First-principles data

At the r2SCAN+rVV10 level, orthorhombic niobium palladium telluride (NbPd3Te3) [Pmmn] shows a volume per atom of 23 A^3/atom.

At the DFT-r2SCAN level, cubic cesium zirconium molybdenum oxide (Cs2ZrMoO6) [Fm-3m] shows a ρ of 6.39 g/cm^3, an E_hull (compound itself excluded from the hull) of 320 meV atom⁻¹ and a cohesive energy (E_coh) of 5.38 eV per atom.